compound & space group & system & method & remark & net unpaired spin on all bismuth atoms combined [electrons] & net unpaired spin on all oxygen atoms combined [electrons] & net unpaired spin on all zirconium atoms combined [electrons] \\
\hline
monoclinic ZrO2 & P21/c & Bi on Zr's site, charge 0, spin 1/2, about C1 symmetry & HSE06 hybrid DFT & this charge is never the stable one & 0.23 & 0.75 & 0.02 \\